DFT results

r²SCAN with HSE06 band edges predicts that O vacancy in Li3Zn2SbO6 (C2/m) (site 4i at 0.26 0 0.73) (remark: further charges may be stable) has a ZPL energy for electron capture by the +2 charge state of 2.30 eV, a Franck-Condon shift d$_{FC}$ for capture of an electron by a center of charge +2 of 1.52 eV, a mean phonon energy ħω for electron capture at q = +2 of 48 meV, a S (Huang–Rhys, lower bound) for e⁻ capture at q = +2 of 31.5, a classical activation energy for non-radiative electron capture by a centre of charge +2 of 0.10 eV and a luminescence band maximum for radiative capture of an electron by the defect with charge +2 of 0.77 eV.